| Compound | System | Theory | Remark | Defect transition level (+2/+1) above E$_V$ of Al$_{0.25}$Ga$_{0.75}$As [eV] | E$_C$ − E$_t$ (+2/+1, Al$_{0.25}$Ga$_{0.75}$As) [eV] |
|---|---|---|---|---|---|
| an As vacancy near the interface of pseudomorphic Al0.25Ga0.75As on GaAs(001) | 0.7 Å into the GaAs from interface 1, at a site bonded to 4 Ga | HSE06 | one site in one model; one charge is only metastable; this method missed its lab check | -0.10 | 1.67 |